DFT results

HSE06 predicts that B on Si's site with added H near the interface of pseudomorphic Si0.75Ge0.25 on Si(001) (in the Si₀.₇₅Ge₀.₂₅, 3.4 Å away from interface 1) (remark: one site in one model; not checked against measurements) has a hydrogen binding energy relative to the interstitial 8.3 Å inside Si₀.₇₅Ge₀.₂₅, with the Fermi level at the valence band maximum of Si₀.₇₅Ge₀.₂₅ (positive if bound) of 0.84 eV, an Eb (positive = bound) vs. H_i at 8.3 Å depth in Si₀.₇₅Ge₀.₂₅, EF = (EV + EC)/2 of Si₀.₇₅Ge₀.₂₅ of 0.84 eV and an Eb (positive = bound) vs. H_i at 8.3 Å depth in Si₀.₇₅Ge₀.₂₅, EF = E_CBM of Si₀.₇₅Ge₀.₂₅ of -0.06 eV.